Computed values

According to r²SCAN, the (101) surface of W2C (Pbcn) has an E_surf of 2.93 J/m². At the r²SCAN level, Ca48Ge7BO64 (Fm-3m) (remark: the magnetic order is undecided) shows a largest site-resolved magnetic moment of 0.13 μ_B, a Js of 0.01 T and an absolute value of the spin polarization at EF of 100 %. At the r2SCAN+rVV10 level, In2Eu2Sr2N (I4_1/amd) shows a bulk modulus B0 of 41 GPa. At the r²SCAN level, Ga2Cu3Pd3 (P-4m2) shows a formation energy from the elements of -0.38 eV/atom. At the r2SCAN+U level, the (210) surface of spinel CdCr2O4 (Fd-3m) (remark: may be polar) shows an E_surf of 1.88 J/m². According to r²SCAN, the (113) surface of Mn6GeSi (P4/mmm) has an E_vac − EF of 4.36 eV. At the r²SCAN level, BiGd3O3 (C2/m) shows a modulus of elasticity in shear of 44 GPa and a Young modulus of 114 GPa. At the the study of adsorption in HSE06+D4 (starting from r2SCAN's structures) level, the (01-12) surface of Au12Pd5La2 (R-3m) shows an E_ads(H) from HSE06+D4 of -0.453 eV. At the HSE06 level, Hg2CuBS4 (Pmn2_1) shows a calculated minimum direct energy gap of 1.47 eV and a calculated electronic band gap Eg with SOC included of 1.47 eV. At the RPBE level, the (0001) surface of Ni5CoY2 (R3m) shows a RPBE ΔE_ads(*N) of -0.71 eV. According to r²SCAN, Ge at infinite dilution in Nb2TiC3 (C2/m) has a solution energy of Ge on the C site of 3.54 eV, a solution energy of Ge on the C site at saturation of 3.54 eV and a relaxation volume of Ge on the C site of 12.5 Å³. According to r²SCAN, the (10-10) surface of SnAu6La2 (P-3m1) (slab: large) has a ΔE_COOH* (r2SCAN) of -1.17 eV, a ΔE_HCOO* (r2SCAN) of -2.52 eV and a COOH adsorption energy minus HCOO adsorption energy with the r2SCAN meta-GGA functional of 1.350 eV. According to r²SCAN, the (100) surface of FeMn (Pmma) has an E_vac − EF of 4.43 eV. At the r2SCAN+rVV10 level, PtBaSb (P-6m2) shows a mass per unit volume of 8.57 g/cm³, an energy above the lowest-energy combination of other phases of -52 meV per atom, a cohesive energy (E_coh) of 4.79 eV/atom and a density of states at the Fermi level of 0.60 per eV per atom. According to r2SCAN+rVV10, against HSE06's band edges, Bi on Sn's site in Cd2SnSiAs4 (I-4) has a donor level below the CBM of 0.32 eV, a distance of the deepest charge transition level from the closer band edge of 0.32 eV, a defect-related photoluminescence (PL) peak energy of 0.49 eV and a classical capture barrier of 0.58 eV. At the r²SCAN level, InMg2AgSe4 (Pmn2_1) shows a V/N of 27.1 Å³ per atom.